Computed values

r2SCAN+rVV10 gives the reaction AsH2* + H* → AsH* + H2(g) (elimination from an adsorbed fragment; the group's H leaves with the other site's H, and its As atom bonds to that site) at the two atoms of one dimer (Si-AsH2 and Si-H) on Si(001)-(2×1):H surface, apart from the reacting sites (slab model with a 2.36 nm² lateral cell) (remark: a structure isn't fully relaxed) a H-H distance at the transition state (a bond that the reaction forms) of 0.75 Å, a As-Si distance at the transition state (a bond that the reaction forms) of 4.09 Å, a As-H distance at the transition state (a bond that the reaction breaks) of 3.26 Å, a Si-H distance at the transition state (a bond that the reaction breaks) of 2.59 Å and a lower bound on the transition state's imaginary frequency of 184 cm-1.